DFT results

With r²SCAN, we obtain for the bcc W(001) / 8.3 C atoms per nm² / bcc W(001) junction (listed from the bottom up, close-packed rows parallel) (remark: an idealized interface) a net Bader charge of the C normalized to interface area of -14.0 e/nm².

Calculations on C at 7 atoms per nm² sandwiched between hcp Ru(0001) leads (stacking from bottom to top, close-packed rows parallel) with r²SCAN (remark: an idealized interface) yield a net Bader charge of the C normalized to interface area of -6.1 e/nm².

Calculations on the fcc Cu(111) / 3 C atoms per nm² / fcc Cu(111) junction (listed from the bottom up, close-packed rows parallel, the two leads aligned) with r²SCAN (remark: an idealized interface) yield a net Bader charge of the C normalized to interface area of -1.8 e/nm².

Calculations on the Mo/Mo via interface, bcc (110) on both sides, with 7.1 C atoms/nm² at the interface (stacking from bottom to top, close-packed rows parallel) with r²SCAN (remark: an idealized interface) yield a net Bader charge of the C normalized to interface area of -10.7 e/nm².

With r²SCAN, we obtain for the CsCl-type RhAl(110) / 8 C atoms per nm² / CsCl-type RhAl(110) junction (listed from the bottom up, close-packed rows parallel) (remark: an idealized interface) a net Bader charge of the C normalized to interface area of -6.5 e/nm².

With r²SCAN, we obtain for fcc-Ir(111)/C/fcc-Ir(111) with an interfacial C areal density of 3.5 nm⁻² (bottom-to-top order, close-packed directions parallel, both leads aligned) (remark: an idealized interface) a net Bader charge of the C normalized to interface area of -1.2 e/nm².

Calculations on the Si-terminated fluorite NiSi2(111)/C/Si-terminated fluorite NiSi2(111) junction with 8 C atoms/nm² (bottom-to-top order, close-packed directions parallel, both leads aligned) with r²SCAN (remark: an idealized interface; a lower structure may exist) yield a net Bader charge of the C normalized to interface area of -10.1 e/nm².

With r²SCAN, we obtain for the C11b WSi2(110) / 7.1 C atoms per nm² / C11b WSi2(110) junction (listed from the bottom up, close-packed rows parallel) (remark: an idealized interface; a lower structure may exist) a net Bader charge of the C normalized to interface area of -8.0 e/nm².

With r²SCAN, we obtain for the hcp Ru(0001) / 7.1 C atoms per nm² / fcc Rh(111) junction (stacking listed from the bottom, up to 0.3% strain, close-packed rows aligned) (remark: an idealized interface; a lower structure may exist) a net Bader charge of the C normalized to interface area of -5.0 e/nm².

With r²SCAN, we obtain for the L12 Al3Sc(111) / 8.1 C atoms per nm² / L12 Al3Sc(111) junction (listed from the bottom up, close-packed rows parallel, the two leads aligned) (remark: an idealized interface; a lower structure may exist) a net Bader charge of the C normalized to interface area of -25.1 e/nm².